hybrid DFT (HSE06) predicts that cubic SrPbFeTaO₆ [#216] (remark: not the ground state) has a calculated band gap of 3.00 eV.

DFT-PBEsol gives CsRbLi4Cl6 [C2/m] a calculated band gap of 5.21 eV.